crystal & symmetry & case & method & remark & result \\
\hline
RhLiZnGa & Pm & 1:1 superlattice & r2SCAN & - & E$_f$ -0.48 eV atom⁻¹ \\
SrCaAg$_2$AsP & P3m1 & 1:1 superlattice & r2SCAN & - & elastic-constant Debye temperature T$_D$ 300.8 K \\
Y$_4$CdAuZn$_2$ & Pmm2 & 1:1 superlattice & OFR2 & doubtful: it includes the strain energy of another functional's geometry & E$_f$ -0.49 eV atom⁻¹ \\
NbSe$_2$H & R3m & - & LDA & - & m$_h$* (harmonic average over directions) 1.341 mₑ \\
tetragonal Cu$_2$CdGeSe$_4$ & - & - & PET-OMAD-S (machine-learned potential) & - & average volume per atom 22.6 Å3/atom \\
CuHg$_2$GaS$_4$ & I$\bar{4}$2m & - & N12-SX & - & computed energy band gap 1.08 eV \\
Al$_2$Te$_3$ & I4$_1$md & - & PBEsol & - & threshold energy for strong absorption (10 per micrometer) 2.677 eV; reflectance R at λ = 589 nm 28.61 %; real part of the complex refractive index at 589 nm 3.298; optical extinction coefficient at a wavelength of 589 nm 0.074; real part of the complex refractive index at 193 nm 1.301; optical extinction coefficient at a wavelength of 193 nm 2.241 \\
CaNiPdGeSi & Pma2 & 2:2 superlattice & PBEsol & - & average volume per atom 16.5 Å3/atom \\
Hf$_2$Au$_2$InGa & R3m & 1:1 superlattice & PBEsol & doubtful & static dielectric constant 24.0 \\
ZrTiTe$_2$ & P$\bar{6}$m2 & 1:1 superlattice & r2SCAN-L & - & reflectance R at λ = 589 nm 41.56 %; real part of the complex refractive index at 589 nm 3.145; optical extinction coefficient at a wavelength of 589 nm 2.085; real part of the complex refractive index at 193 nm 1.630; optical extinction coefficient at a wavelength of 193 nm 2.217 \\
MnNiN & P2/m & 1:1 superlattice & PBEsol & - & electronic DOS in a window of about ±0.4 eV centered on the Fermi energy 0.667 states/eV per atom; spin polarization around the Fermi energy -9.54 %; highest spin moment of any atom 1.456 μ_B \\
Co2V2Se3S3 & Pm & 1 + 1 superlattice & r2SCAN & - & density 5.621 g/cm³; mean NN distance 2.298 Å; unit cell dimension a 6.137 Å; unit cell dimension b 3.361 Å; unit-cell parameter c 8.265 Å; angle β between the conventional lattice vectors a and c 106.6 deg \\
TaNbCr$_4$ & F$\bar{4}$3m & - & SevenNet-l3i5 (machine-learned potential) & - & average volume per atom 14.0 Å3/atom \\
LaYRh2In4 & Amm2 & 1 + 1 superlattice & PET-OMat-S (machine-learned potential) & - & E$_f$ -0.64 eV atom⁻¹ \\
AgRhCo & Pmm2 & - & PBEsol & - & density 10.85 g/cm³; mean NN distance 2.573 Å; unit cell dimension a 2.697 Å; unit cell dimension b 3.553 Å; unit-cell parameter c 8.616 Å; avg. distance from Ag to its 12 NNs 2.800 Å \\
Ru$_2$NiPt$_8$Au & Pmm2 & 1:1 superlattice & PET-OMat-S (machine-learned potential) & - & K$_0$ 228 GPa \\